[r2SCAN meta-GGA] PdSnY [Pnma, #62], (001) surface plane, top layer PdSn, then Y: surface formation energy = 1.45 J m-2
[r2SCAN meta-GGA] GeN4SnZn2 [Pmn2_1, #31], (120) surface plane, top layer ZnN, then Sn, N and ZnN: surface formation energy = 1.51 J m-2
[r2SCAN meta-GGA] La2Zn2O5 [Pnma], (001) surface, ending in 2 O over 2 O, O and Zn: surface formation energy = 0.97 J m-2
[r2SCAN+U] MnO9Sn2Sr3 [P-3m1, #164], (10-12) surface plane, top layer a half layer of O, then Sr3MnSn2O3: surface formation energy = 1.38 J m-2